Computed values

Zn$_4$SSe$_2$Te (space group Pmm2), applied [100]–[010] shear of +3.6%
functional: r2SCAN
strain-induced change in total energy: 1.797 meV per atom
stress in shear: 0.688 GPa

silicon phosphide (space group R$\bar{3}$m), +1% (0001) biaxial strain
functional: r²SCAN+rVV10
strain-induced change in total energy: 2.685 meV per atom
average in-plane stress (σ$_{xx}$ + σ$_{yy}$)/2 (tensile > 0): 2.091 GPa

RuAl2 (space group Fddd), -1% biaxial strain in the (001) plane
functional: PET-MAD-S 1.6 (machine-learned potential)
strain-induced change in total energy: 2.902 meV per atom
average in-plane stress (σ$_{xx}$ + σ$_{yy}$)/2 (tensile > 0): -3.485 GPa

ordered InAs$_{0.8}$Sb$_{0.2}$ (space group I$\bar{4}$), applied [001]–[110] shear of +2.4%
functional: r2SCAN
strain-induced change in total energy: 1.859 meV per atom
stress in shear: 0.843 GPa

KZn2BO3Cl2 (space group No. 155), ε_biax = +1.5% in the (0001) plane
functional: r2SCAN
strain-induced change in total energy: 3.173 meV per atom
average in-plane stress (σ$_{xx}$ + σ$_{yy}$)/2 (tensile > 0): 1.647 GPa

sodium yttrium oxide (space group P6$_3$/mmc), uniaxial ε_[11$\bar{2}$0] = +2%, ε$_⊥$ = 0
functional: r2SCAN
strain-induced change in total energy: 3.882 meV per atom
longitudinal stress in uniaxial tension (+) or compression (−): 4.345 GPa

MgIn$_2$GeN$_4$ (space group I$\bar{4}$2m), -0.5% (100) biaxial strain
functional: MS1
strain-induced change in total energy: 0.573 meV per atom
average in-plane stress (σ$_{xx}$ + σ$_{yy}$)/2 (tensile > 0): -0.993 GPa

BeMg$_2$Zn$_2$Te$_5$ (space group R3m), under uniaxial strain of +1.2% in the [1$\bar{1}$00] direction
functional: PET-OMAD-S+D3(BJ) (machine-learned potential)
strain-induced change in total energy: 0.725 meV per atom
longitudinal stress in uniaxial tension (+) or compression (−): 0.666 GPa

hexagonal lithium peroxide (space group P6$_3$/mmc), under uniaxial strain of -0.5% in the [11$\bar{2}$0] direction
functional: WC
strain-induced change in total energy: 0.091 meV per atom
longitudinal stress in uniaxial tension (+) or compression (−): -0.701 GPa

Te$_2$Se (space group R3m), under biaxial strain of +2.4% in the (0001) plane, other dimensions fixed
functional: r²SCAN+D3(BJ)
strain-induced change in total energy: 9.258 meV per atom
average in-plane stress (σ$_{xx}$ + σ$_{yy}$)/2 (tensile > 0): 1.946 GPa

MgCdHg$_2$Se$_4$ (space group I$\bar{4}$2m), under uniaxial strain of +1.6% in the [100] direction
functional: LDA
strain-induced change in total energy: 0.432 meV per atom
longitudinal stress in uniaxial tension (+) or compression (−): 0.333 GPa

B$_2$PSb (space group P$\bar{4}$m2), applied [110]–[001] shear of +3.38%
functional: PBEsol
strain-induced change in total energy: 6.635 meV per atom
stress in shear: 4.378 GPa

Al2NP (space group R3m), -3.6% biaxial strain in the (0001) plane
functional: HSE06+D3(BJ)
strain-induced change in total energy: 32.11 meV per atom
average in-plane stress (σ$_{xx}$ + σ$_{yy}$)/2 (tensile > 0): -11.13 GPa

ordered Sn$_{0.25}$Si$_{0.75}$ (space group P$\bar{6}$m2), under uniaxial strain of +1% in the [0001] direction
functional: GFN1-xTB (tight binding)
strain-induced change in total energy: 0.998 meV per atom
longitudinal stress in uniaxial tension (+) or compression (−): 1.170 GPa

wurtzite MgSe (space group P63mc), +2.4% biaxial strain in the (10-10) plane
functional: LDA
strain-induced change in total energy: 6.157 meV per atom
average in-plane stress (σ$_{xx}$ + σ$_{yy}$)/2 (tensile > 0): 1.590 GPa

LaBiO2Se (space group P21/m), +3% uniaxial strain along [001], other dimensions held
functional: r2SCAN
strain-induced change in total energy: 8.628 meV per atom
longitudinal stress in uniaxial tension (+) or compression (−): 4.241 GPa

β-tungsten, uniaxial ε_[110] = +1%, ε$_⊥$ = 0
functional: MACE-MPA-0 (machine-learned potential)
strain-induced change in total energy: 1.898 meV per atom
longitudinal stress in uniaxial tension (+) or compression (−): 3.704 GPa

aluminum vanadate (space group F$\bar{4}$3m), -1% (001) biaxial strain
functional: BLYP+U
strain-induced change in total energy: 1.002 meV per atom
average in-plane stress (σ$_{xx}$ + σ$_{yy}$)/2 (tensile > 0): -0.736 GPa

Mg2Co3Ga (space group R-3m), -2% biaxial strain in the (0001) plane
functional: SevenNet-l3i5 (machine-learned potential)
strain-induced change in total energy: 6.636 meV per atom
average in-plane stress (σ$_{xx}$ + σ$_{yy}$)/2 (tensile > 0): -3.971 GPa

Cu2ZnGeTe4 (space group I-42m), +0.75% uniaxial strain along [100]
functional: PET-MAD-S 1.6 (machine-learned potential)
strain-induced change in total energy: 0.185 meV per atom
longitudinal stress in uniaxial tension (+) or compression (−): 0.297 GPa

Ca$_2$AuBi (space group Fm$\bar{3}$m), -2.25% (001) biaxial strain
functional: revTPSS
strain-induced change in total energy: 9.306 meV per atom
average in-plane stress (σ$_{xx}$ + σ$_{yy}$)/2 (tensile > 0): -2.426 GPa

Fr$_3$CsPt$_2$H$_4$ (space group Amm2), +1.5% (100) biaxial strain
functional: r2SCAN
strain-induced change in total energy: 1.177 meV per atom
average in-plane stress (σ$_{xx}$ + σ$_{yy}$)/2 (tensile > 0): 0.450 GPa

FeSi (space group Pm-3m), +1% biaxial strain in the (110) plane
functional: r2SCAN
strain-induced change in total energy: 2.805 meV per atom
average in-plane stress (σ$_{xx}$ + σ$_{yy}$)/2 (tensile > 0): 4.311 GPa

La$_2$Mn$_2$O$_3$Te$_2$ (space group I4/mmm), -0.8% (100) biaxial strain
functional: r2SCAN
strain-induced change in total energy: 1.048 meV per atom
average in-plane stress (σ$_{xx}$ + σ$_{yy}$)/2 (tensile > 0): -1.049 GPa